Simulation summary

When the Fe₃Si₄B (101) surface in I4/mcm, no. 140 is calculated with DFT-r2SCAN (remark: perhaps lowered by a distortion), the specific surface energy is 1.2 J/m^2.